m-Ni₄B₃, DFT-r2SCAN optimised structure, b0 < a0 < c0 by r2SCAN + Boltzmann transport with a constant mean free path (remark: not checked against measurements) => transverse orbital magnetoresistance ratio averaged over three axes for field times mean free path of 100 T nm 1.9 %, transverse orbital magnetoresistance ratio averaged over three axes for field times mean free path of 1000 T nm 47 %, three-axis-averaged longitudinal orbital magnetoresistance at Bλ = 100 T·nm 1.2 %, three-axis-averaged longitudinal orbital magnetoresistance at Bλ = 1000 T·nm 24 %
m-HfO₂, vacancy-La pair (V_O–La_Hf), charge +2, spin 1/2, on the O site with 3 Hf at a mean 2.08 Å, about C1 symmetry, nucleus: O with 2 Hf at 1.98 to 2.17 Å and 1 La at 2.40 Å, 2.39 Å from the atom with the most spin by DFT-HSE06 => principal component of A(¹⁷O) with the smallest absolute value -1.02 MHz, principal component of A(¹⁷O) with the second-largest magnitude -1.71 MHz, ¹⁷O principal hyperfine coupling constant (largest in magnitude) -118 MHz, core-polarisation term of the isotropic ¹⁷O HFCC 33.3 MHz
the gas-phase reaction Si(nBu)(NMe2)3 → Si(NMe2)3 + nBu by PBE0-D3(BJ) => d(Si-C) to the leaving ligand in the reactant 1.875 Å, total Wiberg-Mayer bond order to the leaving ligand 0.82, relaxed force constant of the cleaved bond, before cleavage 278 N/m, total Bader charge of the departing ligand in the reactant complex -0.71 e, electronic dissociation energy with fragments kept at their geometries in the reactant 415 kJ/mol
AlHMe2 adsorbed on hydroxylated α-Al2O3(0001), with 15.3 bridging OH per nm², 0.73 intact molecules per nm² by r2SCAN+rVV10 (remark: not checked against measurements; counts from the monomer, though the vapour can be largely dimers) => adsorption energy (negative if bound) -1.89 eV
scission of Al(CH₃)BrCl* into Al(CH₃)Br* and Cl* on γ-TiAl(110) terminated by Al by rev-vdW-DF2 (remark: this method missed its lab check) => activation energy from the adsorbed reactant 0.21 eV, ETS relative to the gas-phase reactant -1.56 eV
low-density a-InGaZnO₄ (ρ = 5.53 g/cm³), In atom (neighbours O at 2.06, 2.06, 2.11, 2.13 and 2.23 Å; H at 2.11 Å; nearest metal Zn at 3.11 Å; 2.11 Å from the defect) at interstitial H (charge 0; as H on metal; nearest metals In at 2.1 Å, In at 2.7 Å, In at 2.8 Å, Zn at 3.0 Å and In at 3.4 Å) by LAK on r2SCAN geometries (remark: a learned potential made the glass; the isotropic part lacks core polarization; this form is never the stable one in HSE06) => isotropic hyperfine parameter a for In-115 -247 MHz, A_min(¹¹⁵In) (hyperfine principal value of smallest magnitude) -226 MHz, second-strongest principal hyperfine coupling to the indium-115 nucleus -254 MHz, A_max(¹¹⁵In) (hyperfine principal value of largest magnitude) -260 MHz
the aqueous cleavage of the Si-N bond of Si(NH2)3-NHSiH3 (a cluster model of silicon nitride) by HF, 3 further explicit waters, etchant at 1 mol/L, associative path by DLPNO-CCSD(T)/CBS//B3LYP-D4 plus ωB97M-V/SMD solvation (remark: this method missed its lab check) => G_rel of the reactant complex (RC) at 25 °C, with the infinitely separated reactants set to zero 8.8 kJ/mol, ΔG of TS1 for Si-F bond formation at 25 °C with respect to the separate reactants 13.8 kJ/mol, Gibbs energy change from the separated reactants to the first intermediate (adduct) at 25 °C -48.6 kJ/mol, Gibbs free energy of the second intermediate (adduct) relative to the separated reactants at 25 °C 13.6 kJ/mol, ΔG(separated reactants → H-transfer TS3) at 25 °C 17.4 kJ/mol, relative free energy ΔG of the adduct INT3 at 25 °C with the separated reactants as reference -4.7 kJ/mol
aqueous cleavage of the Ge-Ge bond of Ge(GeH3)(OH)2-GeH3 (a cluster model of germanium) by acid hydrolysis with H3O⁺, associative alternative to the lowest reaction path identified, at 1 M etchant with 3 more explicit waters by r2SCAN-D4/SMD//B3LYP-D4 (remark: this method missed its lab check; probably too high, as the hydronium must stay beside the bond; ωB97M-V's barriers for Ge and SiGe are far above those from measured etch rates) => Gibbs energy of activation at 25 °C taken as the largest increase from the reactants or any preceding minimum 166.7 kJ/mol